AuAl (P21/m), r2SCAN structure, axes b < a < c; LAK; ρλ product (constant mean free path, from the direction-averaged conductivity) 13.6 ×10⁻¹⁶ Ω m²
ZrPtSi (Pnma), r2SCAN structure, axes b < a < c; LAK; (ρ₀λ)_a, constant mean free path 178 ×10⁻¹⁶ Ω m²; resistivity–mean free path product for transport along b, constant-λ approximation 103 ×10⁻¹⁶ Ω m²; c-axis ρ₀λ figure of merit in the constant-mean-free-path approximation 159 ×10⁻¹⁶ Ω m²; ρλ product (constant mean free path, from the direction-averaged conductivity) 139 ×10⁻¹⁶ Ω m²
Li$_{2}$In (Cmcm), relaxed using the r2SCAN functional, c the shortest axis and b the longest; r2SCAN; (ρ₀λ)_a, constant mean free path 16.1 ×10⁻¹⁶ Ω m²; resistivity–mean free path product for transport along b, constant-λ approximation 22.1 ×10⁻¹⁶ Ω m²; c-axis ρ₀λ figure of merit in the constant-mean-free-path approximation 12.1 ×10⁻¹⁶ Ω m²; ρλ product (constant mean free path, from the direction-averaged conductivity) 15.8 ×10⁻¹⁶ Ω m²
CaNiN (P4$_{2}$/mmc), r2SCAN lattice parameters and atomic positions; PBEsol; (ρ₀λ)_a, constant mean free path 9.56 ×10⁻¹⁶ Ω m²; c-axis ρ₀λ figure of merit in the constant-mean-free-path approximation 278 ×10⁻¹⁶ Ω m²; ρλ product (constant mean free path, from the direction-averaged conductivity) 14.1 ×10⁻¹⁶ Ω m²
Ti$_{3}$AlN (Pm$\bar{3}$m), r2SCAN lattice parameters and atomic positions; PBEsol (remark: the lattice has imaginary phonons at 295 K in one or more functionals); product of bulk resistivity and electron mean free path, ρ₀λ, for constant mean free path 21.7 ×10⁻¹⁶ Ω m²
SrPd$_{2}$As$_{2}$ (I4/mmm), r2SCAN lattice parameters and atomic positions; r²SCAN+SOC; (ρ₀λ)_a, constant mean free path 17.7 ×10⁻¹⁶ Ω m²; c-axis ρ₀λ figure of merit in the constant-mean-free-path approximation 11.3 ×10⁻¹⁶ Ω m²; ρλ product (constant mean free path, from the direction-averaged conductivity) 14.9 ×10⁻¹⁶ Ω m²
Ni5Ga3 (Cmmm), r2SCAN structure, axes c < a < b; r²SCAN+SOC; (ρ₀λ)_a, constant mean free path 11.1 ×10⁻¹⁶ Ω m²; resistivity–mean free path product for transport along b, constant-λ approximation 16.5 ×10⁻¹⁶ Ω m²; c-axis ρ₀λ figure of merit in the constant-mean-free-path approximation 12.6 ×10⁻¹⁶ Ω m²; ρλ product (constant mean free path, from the direction-averaged conductivity) 13.0 ×10⁻¹⁶ Ω m²
LaPd2Ga (Pnma), r2SCAN structure, axes c < b < a; HSE06; (ρ₀λ)_a, constant mean free path 26.5 ×10⁻¹⁶ Ω m²; resistivity–mean free path product for transport along b, constant-λ approximation 19.6 ×10⁻¹⁶ Ω m²; c-axis ρ₀λ figure of merit in the constant-mean-free-path approximation 28.5 ×10⁻¹⁶ Ω m²; ρλ product (constant mean free path, from the direction-averaged conductivity) 24.2 ×10⁻¹⁶ Ω m²
Ca$_{2}$Ir$_{2}$Si (C2/c), r²SCAN geometry, b < c < a setting; r2SCAN; ρλ product (constant mean free path, from the direction-averaged conductivity) 39.6 ×10⁻¹⁶ Ω m²
CsCl-type YCu, r2SCAN lattice parameters and atomic positions; r2SCAN; product of bulk resistivity and electron mean free path, ρ₀λ, for constant mean free path 11.3 ×10⁻¹⁶ Ω m²
Li2AuSn (F-43m), r2SCAN structure; PBEsol; product of bulk resistivity and electron mean free path, ρ₀λ, for constant mean free path 12.0 ×10⁻¹⁶ Ω m²
LuGe$_{2}$ (Cmcm); HSE06 (remark: not checked against measurements); (ρ₀λ)_a, constant mean free path 12.2 ×10⁻¹⁶ Ω m²; resistivity–mean free path product for transport along b, constant-λ approximation 22.8 ×10⁻¹⁶ Ω m²; c-axis ρ₀λ figure of merit in the constant-mean-free-path approximation 9.42 ×10⁻¹⁶ Ω m²; direction-averaged ρ₀λ product (constant mean free path approximation) 12.9 ×10⁻¹⁶ Ω m²
V2AlC MAX phase (P63/mmc); TASK (remark: not checked against measurements); (ρ₀λ)_a, constant mean free path 8.78 ×10⁻¹⁶ Ω m²; c-axis ρ₀λ figure of merit in the constant-mean-free-path approximation 31.2 ×10⁻¹⁶ Ω m²; direction-averaged ρ₀λ product (constant mean free path approximation) 11.5 ×10⁻¹⁶ Ω m²
C40 TaSi2 (P6222); r²SCAN+SOC (remark: not checked against measurements); (ρ₀λ)_a, constant mean free path 19.5 ×10⁻¹⁶ Ω m²; c-axis ρ₀λ figure of merit in the constant-mean-free-path approximation 21.2 ×10⁻¹⁶ Ω m²; direction-averaged ρ₀λ product (constant mean free path approximation) 20.0 ×10⁻¹⁶ Ω m²
SnNb3S6 (P6322), r2SCAN structure; PBEsol; (ρ₀λ)_a, constant mean free path 25.6 ×10⁻¹⁶ Ω m²; c-axis ρ₀λ figure of merit in the constant-mean-free-path approximation 280 ×10⁻¹⁶ Ω m²; ρλ product (constant mean free path, from the direction-averaged conductivity) 36.7 ×10⁻¹⁶ Ω m²
CaGaSn (P6$_{3}$/mmc), r2SCAN lattice parameters and atomic positions; PBEsol; (ρ₀λ)_a, constant mean free path 74.2 ×10⁻¹⁶ Ω m²; c-axis ρ₀λ figure of merit in the constant-mean-free-path approximation 65.9 ×10⁻¹⁶ Ω m²; ρλ product (constant mean free path, from the direction-averaged conductivity) 71.2 ×10⁻¹⁶ Ω m²
NiAs-type CuSn (P63/mmc), r2SCAN structure; r²SCAN+SOC; (ρ₀λ)_a, constant mean free path 8.81 ×10⁻¹⁶ Ω m²; c-axis ρ₀λ figure of merit in the constant-mean-free-path approximation 10.3 ×10⁻¹⁶ Ω m²; ρλ product (constant mean free path, from the direction-averaged conductivity) 9.26 ×10⁻¹⁶ Ω m²
LaI (P6$_{3}$/mmc), r2SCAN lattice parameters and atomic positions; LAK (remark: the structure isn't fully relaxed; without dispersion, so weakly bound layers or chains may lie too far apart); (ρ₀λ)_a, constant mean free path 27.9 ×10⁻¹⁶ Ω m²; c-axis ρ₀λ figure of merit in the constant-mean-free-path approximation 100 ×10⁻¹⁶ Ω m²; ρλ product (constant mean free path, from the direction-averaged conductivity) 36.8 ×10⁻¹⁶ Ω m²
Cr3Si-type Nb$_{3}$Pt, r2SCAN lattice parameters and atomic positions; PBEsol (remark: the lattice has imaginary phonons at 295 K in one or more functionals); product of bulk resistivity and electron mean free path, ρ₀λ, for constant mean free path 13.7 ×10⁻¹⁶ Ω m²
MgPd$_{2}$ (Pnma), geometry optimized at the r²SCAN level, axis convention b < a < c; PBEsol; (ρ₀λ)_a, constant mean free path 14.5 ×10⁻¹⁶ Ω m²; resistivity–mean free path product for transport along b, constant-λ approximation 30.0 ×10⁻¹⁶ Ω m²; c-axis ρ₀λ figure of merit in the constant-mean-free-path approximation 16.3 ×10⁻¹⁶ Ω m²; ρλ product (constant mean free path, from the direction-averaged conductivity) 18.4 ×10⁻¹⁶ Ω m²
AlB2-type ScB$_{2}$ (P6/mmm); PBEsol (remark: not checked against measurements); (ρ₀λ)_a, constant mean free path 9.16 ×10⁻¹⁶ Ω m²; c-axis ρ₀λ figure of merit in the constant-mean-free-path approximation 11.0 ×10⁻¹⁶ Ω m²; direction-averaged ρ₀λ product (constant mean free path approximation) 9.71 ×10⁻¹⁶ Ω m²
KCu$_{2}$Se$_{2}$ (I4/mmm), r2SCAN lattice parameters and atomic positions; r²SCAN+SOC; (ρ₀λ)_a, constant mean free path 17.7 ×10⁻¹⁶ Ω m²; c-axis ρ₀λ figure of merit in the constant-mean-free-path approximation 116 ×10⁻¹⁶ Ω m²; ρλ product (constant mean free path, from the direction-averaged conductivity) 24.7 ×10⁻¹⁶ Ω m²
Ti2Cu (I4/mmm), r2SCAN structure; HSE06; (ρ₀λ)_a, constant mean free path 15.4 ×10⁻¹⁶ Ω m²; c-axis ρ₀λ figure of merit in the constant-mean-free-path approximation 28.4 ×10⁻¹⁶ Ω m²; ρλ product (constant mean free path, from the direction-averaged conductivity) 18.2 ×10⁻¹⁶ Ω m²
YPd2Al (P63/mmc), r2SCAN structure; r²SCAN+SOC; (ρ₀λ)_a, constant mean free path 10.6 ×10⁻¹⁶ Ω m²; c-axis ρ₀λ figure of merit in the constant-mean-free-path approximation 15.4 ×10⁻¹⁶ Ω m²; ρλ product (constant mean free path, from the direction-averaged conductivity) 11.8 ×10⁻¹⁶ Ω m²
Zr2NiP2 (P63/mmc), r2SCAN structure; PBEsol; (ρ₀λ)_a, constant mean free path 43.4 ×10⁻¹⁶ Ω m²; c-axis ρ₀λ figure of merit in the constant-mean-free-path approximation 44.8 ×10⁻¹⁶ Ω m²; ρλ product (constant mean free path, from the direction-averaged conductivity) 43.8 ×10⁻¹⁶ Ω m²
A15 Zr3Au (Pm-3n), r2SCAN structure; PBEsol; product of bulk resistivity and electron mean free path, ρ₀λ, for constant mean free path 12.3 ×10⁻¹⁶ Ω m²
LiMo6S8 (R-3), r2SCAN structure; r2SCAN; (ρ₀λ)_a, constant mean free path 37.1 ×10⁻¹⁶ Ω m²; c-axis ρ₀λ figure of merit in the constant-mean-free-path approximation 27.2 ×10⁻¹⁶ Ω m²; ρλ product (constant mean free path, from the direction-averaged conductivity) 33.1 ×10⁻¹⁶ Ω m²
AlB2-type CaGa2 (P6/mmm), r2SCAN structure; LAK (remark: the lattice has imaginary phonons at 295 K in one or more functionals); (ρ₀λ)_a, constant mean free path 16.4 ×10⁻¹⁶ Ω m²; c-axis ρ₀λ figure of merit in the constant-mean-free-path approximation 15.2 ×10⁻¹⁶ Ω m²; ρλ product (constant mean free path, from the direction-averaged conductivity) 16.0 ×10⁻¹⁶ Ω m²
Cu2TiAl (Fm-3m), r2SCAN structure; PBEsol; product of bulk resistivity and electron mean free path, ρ₀λ, for constant mean free path 11.4 ×10⁻¹⁶ Ω m²
AgAuZn$_{2}$ (Fm$\bar{3}$m), r2SCAN lattice parameters and atomic positions; r²SCAN+SOC; product of bulk resistivity and electron mean free path, ρ₀λ, for constant mean free path 8.70 ×10⁻¹⁶ Ω m²
delta-ZrH$_{2}$, r2SCAN lattice parameters and atomic positions; r²SCAN+SOC (remark: the lattice has imaginary phonons at 295 K in one or more functionals); product of bulk resistivity and electron mean free path, ρ₀λ, for constant mean free path 14.3 ×10⁻¹⁶ Ω m²
LiRhAl$_{2}$ (Fm$\bar{3}$m), r2SCAN lattice parameters and atomic positions; r2SCAN; product of bulk resistivity and electron mean free path, ρ₀λ, for constant mean free path 8.37 ×10⁻¹⁶ Ω m²